Calculated properties

B2 RuSi, -1.2% uniaxial strain along [111] | PET-OMAD-S (machine-learned potential) | energy relative to the unstrained cell 1.442 meV/atom | uniaxial stress, positive in tension -3.199 GPa
Zn2SSe (I-42d), +1% biaxial strain in the (110) plane | r²SCAN+D4 | energy relative to the unstrained cell 1.792 meV/atom | mean in-plane stress, positive in tension 1.364 GPa
AlBNP (P3m1, no. 156), +1.5% biaxial strain in the (0001) plane | GGA-PBEsol | energy relative to the unstrained cell 6.662 meV/atom | mean in-plane stress, positive in tension 6.119 GPa
Cs4TlBr5 (I4, no. 79), +1% biaxial strain in the (001) plane, other dimensions held | LDA | energy relative to the unstrained cell 1.493 meV/atom | mean in-plane stress, positive in tension 0.574 GPa
ordered Mg0.75Hg0.25S (P-43m, no. 215), +3% biaxial strain in the (110) plane | vdW-DF-cx | energy relative to the unstrained cell 11.81 meV/atom | mean in-plane stress, positive in tension 2.658 GPa
BaPbI (R-3m), +2% uniaxial strain along [11-20] | r²SCAN+rVV10 | energy relative to the unstrained cell 1.245 meV/atom | uniaxial stress, positive in tension 0.459 GPa
KNbO3 (Amm2, no. 38), +3.38% shear strain between [001] and [100] | GGA-PBEsol | energy relative to the unstrained cell 3.681 meV/atom | shear stress 2.812 GPa
ordered Ge0.75Si0.25 (Pmma, no. 51), +3% biaxial strain in the (010) plane | vdW-DF3-opt2 | energy relative to the unstrained cell 17.43 meV/atom | mean in-plane stress, positive in tension 3.991 GPa
HfAl5 (Cmmm, no. 65), -1% uniaxial strain along [001] | PET-OMat-S (machine-learned potential) | energy relative to the unstrained cell 0.568 meV/atom | uniaxial stress, positive in tension -1.049 GPa
SrZrSi2O7 (C2, no. 5), +2% biaxial strain in the (001) plane, other dimensions held | PET-OMAD-S (machine-learned potential) | energy relative to the unstrained cell 9.653 meV/atom | mean in-plane stress, positive in tension 5.808 GPa
LiAuH2 (R-3m), +1.5% uniaxial strain along [0001] | PET-MAD-S 1.6 (machine-learned potential) | energy relative to the unstrained cell 0.652 meV/atom | uniaxial stress, positive in tension 1.257 GPa
SrCaGe2Se4 (P2/m, no. 10), +1.2% biaxial strain in the (001) plane | r²SCAN+rVV10 | energy relative to the unstrained cell 1.956 meV/atom | mean in-plane stress, positive in tension 1.016 GPa